{"formula": "CCHCCHC adsorbed on the Ni(111) surface", "xc": "rev-vdW-DF2", "remark": "this method missed its lab check", "formation energy referenced to gas-phase CH4 and H2 [eV]": 6.32}
{"formula": "amorphous Ga-Zn oxide (Ga:Zn = 2:1)", "case": "O atom (neighbours Ga at 1.85 Å (which has 4 O), Zn at 1.91 Å (4 O), Ga at 1.92 Å (5 O); 2.63 Å from the defect) at an O vacancy (charge +1; the missing O was bonded to 3 Ga; nearest metals Ga at 1.9 Å, Ga at 2.1 Å, Ga at 2.4 Å, Ga at 2.8 Å and Zn at 3.1 Å)", "xc": "HSE06 on r2SCAN geometries", "remark": "not checked against measurements; a learned potential made the glass; this form is never the stable one in HSE06", "isotropic ¹⁷O hyperfine constant a_iso [MHz]": -41.1, "¹⁷O hyperfine coupling A_xx (smallest-magnitude principal value) [MHz]": -28.3, "intermediate-magnitude ¹⁷O A-tensor principal component [MHz]": -28.6, "¹⁷O hyperfine tensor eigenvalue of greatest magnitude [MHz]": -66.4}
{"formula": "gas-phase reaction Mo(NEtMe)5 → Mo(NHMe)(NEtMe)4 + C2H4", "xc": "transition-state theory on r2SCAN-D4//PBE0-D3(BJ)", "remark": "not checked against measurements", "log10 k∞ (s⁻¹) at 200 °C": -14.8, "log10 k∞ (s⁻¹) at 300 °C": -10.0, "log10 k∞ (s⁻¹) at 400 °C": -6.6}
{"formula": "GaN(10-10), with one OH on each top Ga and one H on each top N", "case": "etch step *Ga + *NH + HCl(g) + H2O(g) → *Ga-Cl + *NH-H + H2O(g) (HCl splitting its H-Cl bond over Ga and NH, with H2O as the proton's relay), 0.99 nm² cell", "xc": "RPBE//r2SCAN+rVV10", "remark": "not checked against measurements", "E_a (from the adsorbed state) [eV]": 2.09, "transition-state energy relative to the separated reactants [eV]": 1.96, "ΔE‡_rev (adsorbed products → TS) [eV]": 0.23, "overall activation barrier including desorption (largest uphill energy difference from any state to a later one) [eV]": 2.09}
{"formula": "CCHCH2CC adsorbed on the Ru(0001) surface", "xc": "rev-vdW-DF2", "Bader net charge Q_ads [e]": -1.08, "ΔΦ upon adsorption (1 adsorbate per 1.02 nm²) [eV]": -0.50, "maximum harmonic vibrational wavenumber of the adsorbate [cm-1]": 3017}
{"formula": "gas-phase reaction NbO(NMe2)3 → NbO(NMe2)2 + NMe2", "xc": "ωB97M(2)//PBE0-D3(BJ)", "remark": "not checked against measurements", "enthalpy of bond dissociation at 298 K [kJ/mol]": 353.2}
{"formula": "amorphous InGaZnO4 of low density (4.75 g/cm³)", "case": "O atom (bonded to 1 In, 1 Ga and 1 Zn; 2.91 Å from the defect) at interstitial H (charge -1; as a hydroxyl; nearest metals Ga at 2.5 Å, Zn at 2.7 Å, In at 2.8 Å, In at 3.1 Å and In at 3.1 Å)", "xc": "DFT (r2SCAN)", "remark": "not checked against measurements; a learned potential made the glass; metals trap two of the electrons, and in HSE06 such forms are almost never as stable as charge +1; includes a lasting rearrangement of the glass; without the cell's charged background, about 0.2 eV higher per unit of positive charge; with the core hole its sign may differ", "O 1s XPS binding energy shift (initial-state approximation) referenced to the mean of all O sites in the defect-free film [eV]": 0.06, "initial-state contribution to the O 1s binding energy shift, referenced to the same atom with no defect present [eV]": 0.14}
{"formula": "isolated neutral Li–I atom pair", "case": "screened-to-unscreened ratio of the internuclear potential, for the lowest state found", "xc": "scalar-relativistic r2SCAN", "remark": "not checked against measurements", "screening function at r = 0.35 Å": 0.142, "screening function at r = 0.4 Å": 0.117, "screening function at r = 0.45 Å": 0.0987, "screening function at r = 0.5 Å": 0.0838, "screening function at r = 0.6 Å": 0.0603, "screening function at r = 0.7 Å": 0.0430}
{"formula": "O_Se point defect in unsupported puckered 2D GeSe", "xc": "rev-vdW-DF2", "most stable charge state for E_F at midgap [e]": 0.00}
{"formula": "bare silicon (001) surface with a 2×1 reconstruction", "case": "band of the twist of SiH2 bonded to two Si (mixed with the wag of SiH2 bonded to two Si; one mode per cell) at the reacting site after the step Si2H6(g) → Si2H5* + H* (at the two atoms of one dimer (bare Si and bare Si)), cell area 2.4 nm²", "xc": "r2SCAN+rVV10", "remark": "the product may have lower forms", "harmonic wavenumber [cm-1]": 658}
{"formula": "Ni_ads on free-standing monolayer penta-PdSe2", "xc": "hybrid DFT (HSE06)", "remark": "such values missed their lab check", "trap level E_t − E_v (0/1-) [eV]": 1.72, "trap depth E_c − E_t (0/1-) [eV]": 0.49, "position of the 0/-1 defect transition level relative to E_vac [eV]": -4.26}
{"formula": "SiO2/4H-SiC(11-20)", "case": "O atom (bonded to 2 Si at 1.65 to 1.68 Å with an angle of 121°; 4.9 Å from the defect's centre; 0.7 Å into the amorphous SiO2 from the interface) at an O vacancy (charge 0; 0.6 Å into the amorphous SiO2 from the interface) in a stack", "xc": "HSE06 ΔSCF", "remark": "atoms' shifts narrowly missed their lab check; one small model of the interface", "E_B(O 1s, with defect) − E_B(O 1s, same atom without defect) [eV]": 0.00}
{"formula": "the gas-phase reaction ZrCp2Cl2 → ZrCp2Cl + Cl", "xc": "a collision-limit estimate on CCSD(T)//PBE0-D3(BJ)", "remark": "not checked against measurements", "upper limit of log10 k∞ (k∞ in s⁻¹) at 200 °C": -29.2, "upper limit of log10 k∞ (k∞ in s⁻¹) at 300 °C": -21.1, "upper limit of log10 k∞ (k∞ in s⁻¹) at 400 °C": -15.5}
{"formula": "amorphous In-Ga-Zn oxide (In:Ga:Zn = 5:1:6)", "case": "Zn atom (bonded to 4 O and 1 H; to 5 O without the defect; 1.87 Å from the defect) at an O vacancy holding one H (charge -1; as H on metal; the missing O was bonded to 1 In, 1 Ga and 2 Zn; nearest metals Zn at 2.0 Å, In at 2.1 Å, Zn at 2.3 Å, Ga at 2.4 Å and Zn at 2.9 Å)", "xc": "DFT (r2SCAN)", "remark": "not checked against measurements; a learned potential made the glass; it may ionize in a larger cell; metals trap two of the electrons, and in HSE06 such forms are almost never as stable as charge +1; without the cell's charged background, about 0.2 eV higher per unit of positive charge; with the core hole its sign may differ", "Zn 1s XPS binding energy shift (initial-state approximation) referenced to the mean of all Zn sites in the defect-free film [eV]": 0.50, "initial-state contribution to the Zn 1s binding energy shift, referenced to the same atom with no defect present [eV]": 0.49}
{"formula": "bare RuAl(110) surface", "case": "F atom (bonded to Mo, and to Al of the surface; F-Mo 2.09 Å, F-surface Al 1.85 Å; one of 2 alike) of intact adsorbed MoF6, surface concentration Γ = 1.00 nm⁻²", "xc": "RPBE ΔSCF on r2SCAN+rVV10 geometries", "remark": "not checked against measurements; partly dissociated, with a bond stretched by over 18%; at best metastable, as a reacted form is lower", "F 1s CLS vs. Mo-bonded F in gas-phase MoF6 (WF of the adsorbate-free surface added) [eV]": -3.60}
{"formula": "SiClCH3* dissociation into CH3* and SiCl* on the Co/Si-terminated CoSi(100) surface", "xc": "optB88-vdW//rev-vdW-DF2", "remark": "the same calculation in rev-vdW-DF2 missed its lab check", "energy barrier for the surface reaction from the adsorbed initial state [eV]": 1.06}
{"formula": "the reaction HI* → H* + I* on Si-terminated PtSi(011) (axes b < a < c)", "xc": "harmonic transition-state theory on rev-vdW-DF2", "remark": "this method missed its lab check on barriers; the saddle is mainly another motion than the bond's breaking", "log10 of the forward rate coefficient in s⁻¹ at 200 °C": 12.1, "log10 of the forward rate coefficient in s⁻¹ at 300 °C": 12.0, "log10 of the forward rate coefficient in s⁻¹ at 400 °C": 11.9, "log₁₀(k_−1/s⁻¹), reverse step, per site with θ = 1 for each reacting adsorbate, T = 300 °C": -3.8, "log10 of the reactive sticking probability at 300 °C": -0.4}
{"formula": "F-covered amorphous HfO2 (6.7 F atoms/nm²)", "case": "ligand transfer F* + AlCl(CH3)2 → Cl* + AlF(CH3)2, which hands Cl to a top Hf atom (originally bonded to 5 F and 1 O), 1.19 nm² surface cell", "xc": "r2SCAN+rVV10", "remark": "one patch of a glass that a learned potential made; the surface is metastable, as it has a lower form", "interatomic Cl-Hf distance in the activated complex (bond made by the reaction) [Å]": 2.66, "interatomic Al-F distance in the activated complex (bond made by the reaction) [Å]": 1.81, "r(Al-Cl) at the TS, bond broken [Å]": 2.39, "r(F-Hf) at the TS, bond broken [Å]": 2.12, "lower limit of the imaginary vibrational frequency at the transition state [cm-1]": 71}
{"formula": "In-Ga-Zn oxide (amorphous, 2:2:1 metal atomic ratio)", "case": "O atom (bonded to 2 Ga and 1 Zn; 2.84 Å from the defect) at interstitial H (charge -1; as H on metal; nearest metals In at 1.9 Å, In at 2.0 Å, Ga at 2.6 Å, Ga at 3.1 Å and In at 3.1 Å)", "xc": "DFT (r2SCAN)", "remark": "such values missed their lab check; a learned potential made the glass; usually not the lowest form at this charge", "C_Q (e²qQ/h) of ¹⁷O [MHz]": 5.21, "asymmetry parameter of the nuclear quadrupole interaction": 0.71}
{"formula": "isolated neutral B–Ti atom pair", "case": "lowest-energy state found, with respect to the isolated atoms", "xc": "scalar-relativistic ωB97M-V", "remark": "not checked against measurements", "energy relative to the separated atoms at R = 0.8 Å [eV]": 56.60, "energy relative to the separated atoms at R = 0.9 Å [eV]": 32.23, "energy relative to the separated atoms at R = 1 Å [eV]": 18.44, "energy relative to the separated atoms at R = 1.1 Å [eV]": 10.38, "energy relative to the separated atoms at R = 1.2 Å [eV]": 5.625, "energy relative to the separated atoms at R = 1.3 Å [eV]": 2.745}
{"formula": "isolated neutral Ga–Mo atom pair", "case": "lowest-energy state found, with respect to the isolated atoms", "xc": "scalar-relativistic PBE0", "remark": "not checked against measurements", "energy relative to the separated atoms at R = 2.2 Å [eV]": -0.390, "energy relative to the separated atoms at R = 2.4 Å [eV]": -0.843}
{"formula": "threefold-coordinated As atom (two Ga neighbors, one Al neighbor, one dangling bond) near the Al2O3/As-terminated GaAs(001) interface", "case": "1.0 Å into the GaAs from interface 2, the lower As-terminated (001) face of GaAs against Al2O3, total charge 0, reaction: among the atoms of As• + HF, a step that breaks As-H and Al-F and forms As-H and Al-F", "xc": "LC-ωPBE", "remark": "one path at one site in one model; a more direct path may be much lower; the dangling bond's spin starts on another atom; an end point may not be fully relaxed; more than one step, with one saddle converged; not checked against measurements", "ΔE‡ (forward) [eV]": 1.83, "back-reaction barrier, E_b,rev [eV]": 0.53}
{"formula": "RhCl(CO)(ads) on I-precovered Rh(111) with an I areal density of 4.0 × 10^14 cm⁻²", "case": "surface cell area 1.01 nm²", "xc": "rev-vdW-DF2", "remark": "this method missed its lab check on clean surfaces", "formation energy relative to Rh(s), CH4(g), H2O(g), HCl(g) and H2(g) [eV]": 0.70, "change in adsorption energy relative to the clean surface (positive = weaker binding) [eV]": 0.28}
{"formula": "V_O defect in amorphous Ga-Zn oxide, Ga/Zn = 1/5", "case": "structure 3, 150 atoms per cell", "xc": "HISS + transition-state theory with r2SCAN prefactors", "remark": "a learned potential made the glass; not checked against measurements", "log D (base 10, D in cm²/s) for the +2 charge state at 100 °C": -24.7, "log D (base 10, D in cm²/s) for the +2 charge state at 200 °C": -19.8, "log D (base 10, D in cm²/s) for the +2 charge state at 300 °C": -16.7, "log D (base 10, D in cm²/s) for the +2 charge state at 400 °C": -14.5}
{"formula": "post-reaction complex of the abstraction VOCl3 + H → VOCl2 + HCl in the gas phase", "case": "S = 1/2", "xc": "ωB97X-D3(BJ)", "V–Cl separation for the bond that undergoes scission in the reaction [Å]": 2.46, "MBO of the V–Cl bond that breaks in the reaction": 0.43, "hydrogen–chlorine distance for the bond that the reaction forms [Å]": 1.29, "MBO of the H–Cl bond that forms in the reaction": 0.92}
{"formula": "elementary step Ta(CH3OH)(CH3O)2(NH)(ad) → Ta(CH3O)2(NH)(ad) + CH3OH(ad) on ε-TaN(10-11) terminated by N atoms", "xc": "r2SCAN+rVV10//rev-vdW-DF2", "remark": "this method puts whole depositions too far uphill", "energy of reaction with all species adsorbed separately [eV]": -0.72}
{"formula": "Cu", "sg": "Fm-3m", "case": "Mo-N pair (Mo on Cu's site and interstitial N), 108-site supercell, 4.10 Å apart, sharing 1 host neighbour, N beside 6 Cu", "xc": "PBEsol on rescaled r2SCAN geometries", "remark": "not checked against measurements", "binding energy of the complex (positive if association is favoured) [eV]": 0.048}
{"formula": "alpha-Al2O3", "case": "C_O center, charge +2, atom: C with 2 O at 1.54 to 1.60 Å and 3 Al at 2.02 to 2.14 Å, part of the defect", "xc": "r2SCAN ΔSCF", "remark": "such values missed their lab check", "initial-state contribution to the C 1s core-level shift relative to substitutional C on the Al site in charge state +1 [eV]": -4.68}
{"formula": "cubic In2O3", "case": "Ni_In center, charge 0, spin 1/2, on the In site with 6 O at a mean 2.18 Å, about Ci symmetry, nucleus: In with 6 O at 2.12 to 2.24 Å, 3.79 Å from the atom with the most spin, mean of 2 alike", "xc": "hybrid DFT (HSE06)", "indium-115 quadrupole coupling constant eQV_zz/h [MHz]": -136, "nuclear quadrupole coupling asymmetry η": 0.66, "atomic spin population (Voronoi partitioning) [electrons]": 0.001, "s-projected spin magnetization within the atom's PAW sphere [electrons]": 0.001, "d-orbital spin population in the atom's PAW sphere [electrons]": -0.001}
{"formula": "amorphous SiO2 network averaging 1/6 OH group per Si atom (model stoichiometry Si36O75H6)", "case": "reaction Si-OH + NH3 → Si-NH2 + H2O of one molecule with one Si-OH bond, for cleavage of one 1.62 Å bond chosen for its low final-state energy, with attack on Si bound to 4 O and the leaving-group O joining 1 H and 1 Si at 114°", "xc": "r2SCAN+rVV10", "remark": "the glass is a bond-switching model", "zero-point vibrational energy correction to ΔE_rxn (from the separated molecule and glass, by-product taken out to the gas phase) [eV]": -0.02}
{"formula": "the reactant complex of the gas-phase ligand exchange TaF5 + Al(CH3)2Cl → TaClF4 + Al(CH3)2F", "case": "singlet", "xc": "ωB97X-D3(BJ)", "ΔS(298 K, 1 bar) relative to separated reactants [J/(mol K)]": -183.3, "r_Ta–C (extra reactant–reactant bond) [Å]": 2.36, "order of the additional tantalum-carbon bond between the two reacting species from Mayer analysis": 0.64, "net charge of the first reactant fragment from Hirshfeld population analysis [e]": -0.05}
{"formula": "zinc blende Si0.5Ge0.5", "case": "Hf_i diffusion, an ordered alloy, path: the lowest for long-range travel, charge 0", "xc": "DFT (r2SCAN)", "remark": "a change of spin could lower the barrier; not checked against measurements", "lowest eigenvalue of the saddle-point elastic dipole tensor relative to the orientation-averaged ground state (positive for lattice expansion) [eV]": -0.3, "second-largest eigenvalue of the migration dipole tensor P_sad − ⟨P_gs⟩, ground state averaged over its orientations, positive sign for dilation [eV]": 4.4, "largest principal value of the saddle-point elastic dipole tensor relative to the orientationally averaged ground-state dipole tensor (positive for lattice expansion) [eV]": 16.4}